{"compound": "ordered Ta0.5Nb0.5Al3", "space_group": "C2/m", "system": "C2/m-type order, 83% pairs of dissimilar atoms", "method": "MACE-MPA-0 (machine-learned potential)", "E_f [eV per atom]": -0.39}
{"compound": "wurtzite AlN", "space_group": "P63mc", "method": "GW (G0W0@PBEsol)", "calculated band gap [eV]": 5.78, "experiment": "band gap = 6.2 eV (2H, direct)"}
{"compound": "AlCo2Ti", "space_group": "P4/mmm", "method": "SevenNet-0 (machine-learned potential)", "frequency of the lowest Γ-point optical mode (negative values denote imaginary frequencies) [cm⁻¹]": 109.7}
{"compound": "Ca2SbNbO6", "space_group": "P4/mmm", "method": "GGA-PBE", "electronic density of states near the Fermi level (within about 0.2 eV) [states/eV per atom]": 0.284}
{"compound": "Ni7IrSi8", "space_group": "Cm", "system": "biaxially strained by +3% in the (001) plane", "method": "GGA-PBE", "calculated band gap [eV]": 0.00}
{"compound": "V5Ta2TiC4", "space_group": "P3m1", "method": "SevenNet-l3i5 (machine-learned potential)", "frequency of the lowest Γ-point optical mode (negative values denote imaginary frequencies) [cm⁻¹]": 42.25}
{"compound": "HgZnSTe", "space_group": "Pmm2", "system": "[100]–[001] shear strain: +4.5%", "method": "DFT-LDA", "frequency of the lowest Γ-point optical mode (negative values denote imaginary frequencies) [cm⁻¹]": 34.49}
{"compound": "ScIn3N4", "space_group": "P3m1", "method": "GW (G0W0@PBE)", "calculated band gap [eV]": 1.04}